DFT results

UFeB4 (Pbam, #55) was studied in DFT-r2SCAN (remark: the magnetic order is undecided), where its maximum on-site magnetic moment equals 1.35 Bohr magnetons, its μ0M equals 0.57 T and its magnitude of the spin polarization at the Fermi level equals 60 %.